Calculated properties

An N atom (in C9H17N2Zr; bonded to 2 C and Zr, and to In of the surface) of the adsorbed product of the step O-H* + ZrCp(NMe2)3 → O-Zr(C5H5)(NMe2)2* + HNMe2 on hydroxylated cubic bixbyite In2O3(111) (3.4 bridging OH/nm²) (coverage 0.56 per nm²) was studied in HSE06 ΔSCF on r2SCAN+rVV10 geometries (remark: its lab check passed, but had no case like this; the product may have lower forms), where its core-level N 1s binding energy (from the vacuum level of the adsorbate-free surface, calibrated to one measured line) equals 402.81 eV. Within ωB97M-V/SMD//B3LYP-D4, the breaking of the Si-O bond in a cluster model of SiO2, Si(OSiH3)3-OH, on reaction with NH2O⁻ in the aqueous phase (3 further explicit waters, etchant at 1 mol/L, associative path) (remark: this method missed its lab check) is found to have a Gibbs energy barrier at 25 °C (largest rise from the reactants or any minimum reached first) of 83.3 kJ/mol, a log10 of the Eyring rate per bond in s⁻¹ (25 °C, 1 mol/L of etchant) of -1.8 and a log10 of the second-order Eyring rate constant per bond in L mol⁻¹ s⁻¹ (25 °C, dilute limit) of 3.6.